Calculated properties

At the r²SCAN level, a W interstitial (W<sub>i</sub>) in HfZrO<sub>4</sub> (No. 2) (an ordered alloy) shows a distance from the W atom to its nearest neighbour, O (charge +6) of 1.88 Å, a distance from the W atom to its nearest neighbour, O (charge +5) of 1.91 Å, a distance from the W atom to its nearest neighbour, O (charge +3) of 2.04 Å, a distance from the W atom to its nearest neighbour, O (charge +2) of 2.06 Å, a distance from the W atom to its nearest neighbour, O (charge +1) of 2.10 Å and a distance from the W atom to its nearest neighbour, O (charge 0) of 2.11 Å.

At the HSE06 level, a W interstitial (W<sub>i</sub>) in m-HfO<sub>2</sub> shows a distance from the W atom to its nearest neighbour, O (charge 0) of 2.10 Å.

At the r²SCAN level, a W interstitial (W<sub>i</sub>) in B-Ta<sub>2</sub>O<sub>5</sub> shows a distance from the W atom to its nearest neighbour, O (charge +6) of 1.83 Å, a distance from the W atom to its nearest neighbour, O (charge +5) of 1.83 Å, a distance from the W atom to its nearest neighbour, O (charge +2) of 1.98 Å, a distance from the W atom to its nearest neighbour, O (charge +1) of 2.03 Å and a distance from the W atom to its nearest neighbour, O (charge 0) of 2.06 Å.

At the DD-RSH-CAM level, W on the Al site (W<sub>Al</sub>) in α-Al<sub>2</sub>O<sub>3</sub> (remark: this charge state isn't settled) shows a distance from the W atom to its nearest neighbour, O (charge +3) of 1.81 Å, a displacement of the W atom from the lattice site (charge +3) of 0.01 Å, a distance from the W atom to its nearest neighbour, O (charge +2) of 1.83 Å, a displacement of the W atom from the lattice site (charge +2) of 0.04 Å, a distance from the W atom to its nearest neighbour, O (charge +1) of 1.96 Å and a displacement of the W atom from the lattice site (charge +1) of 0.01 Å.